{"compound": "chalcopyrite CuBSe₂", "system": "N_Se, in the growth that favours it most", "method": "r2SCAN with HSE06 band edges", "defect formation enthalpy with the Fermi energy at midgap [eV]": 2.06}
{"compound": "Al1 Ca3 P3", "space_group": "Pnma", "system": "Al_P, site 4c at 0.04 0.25 0.35, in the growth that favours it most", "method": "r2SCAN with HSE06 band edges", "defect formation enthalpy with the Fermi energy at midgap [eV]": 1.95}
{"compound": "RbTiO(PO4)", "space_group": "Pna21", "system": "O vacancy, site 4a at 0.22 0.55 0.68, in the growth that favours it most", "method": "r2SCAN with HSE06 band edges", "remark": "further charges may be stable", "defect formation enthalpy with the Fermi energy at midgap [eV]": -1.27}
{"compound": "In1 O6 Sr2 Ta1", "space_group": "I4/m", "system": "La_Sr, in the growth that favours it most", "method": "r2SCAN with HSE06 band edges", "remark": "further charges may be stable; The perfect crystal gains by a distortion that a defect or a carrier set off in another calculation, so it is probably unstable at 0 K, and these numbers are for the undistorted form", "defect formation enthalpy with the Fermi energy at midgap [eV]": -0.37}
{"compound": "2H-tungsten(IV) selenide", "space_group": "P6₃/mmc", "system": "Oᵢ, in the growth that favours it most", "method": "r2SCAN+rVV10 with HSE06 band edges", "remark": "further charges may be stable", "defect formation enthalpy with the Fermi energy at midgap [eV]": 2.18}
{"compound": "MgHf2O5", "space_group": "Cmcm", "system": "interstitial O, in the growth that favours it most", "method": "r2SCAN with HSE06 band edges", "defect formation enthalpy with the Fermi energy at midgap [eV]": 1.57}
{"compound": "Y2O2Te", "space_group": "I4/mmm", "system": "Zr on Y's site, in the growth that favours it most", "method": "r2SCAN with HSE06 band edges", "remark": "further charges may be stable", "defect formation enthalpy with the Fermi energy at midgap [eV]": -0.29}
{"compound": "As1 F1 S1", "space_group": "P2₁/m", "system": "N_S, in the growth that favours it most", "method": "r2SCAN+rVV10 with HSE06 band edges", "remark": "further charges may be stable", "defect formation enthalpy with the Fermi energy at midgap [eV]": 2.54}